Simulation summary

We ran HSE06 hybrid DFT on VTaO5 (space group P4/n, No. 85) and found that its E_onset (α = 10 μm⁻¹) is 4.615 eV, its R(589 nm) is 13.84 %, its refractive index at a wavelength of 589 nm is 2.185, its absorption index k at 589 nm is 0.000, its refractive index at a wavelength of 193 nm is 2.480 and its absorption index k at 193 nm is 1.397.
We ran DFT (PBEsol) on Zr2RuPd (space group P4/mmm) and found that its density of electronic states g(E) within roughly 0.4 eV on either side of the Fermi level is 0.847 states/eV per atom.
When the (11-20) face of MnSrF6 (space group R-3m, No. 166) (3.6 Å film) is calculated with r2SCAN meta-GGA, the ionization potential is 8.79 eV.
We ran r2SCAN meta-GGA on neutral interstitial In (In_i) in Sn4InAg15 (space group P4/mmm, No. 123) (40-atom cell) and found that its density of electronic states g(E) within roughly 0.4 eV on either side of the Fermi level is 0.307 states/eV per atom.
We ran DFT (PBEsol) on the (10-10) face of Zn2CuY3Mg3 (space group P-62m, No. 189) (12.8 Å film) and found that its density of electronic states g(E) within roughly 0.2 eV on either side of the Fermi level is 1.071 states/eV per atom.
We ran BEEF-vdW on RuLiO3 (space group Pnma, No. 62) and found that its density of electronic states g(E) within roughly 0.4 eV on either side of the Fermi level is 0.676 states/eV per atom.
We ran r2SCAN meta-GGA on a substitutional Zr impurity at the Nb site (Zr_Nb) in VNbO5 (space group Pnma, No. 62) (1 in 4) and found that its ΔE_sub is 0.43 eV.
When Y2PdGe (space group Amm2) is calculated with DFT (PBEsol), the ΔHf is -0.93 eV/atom.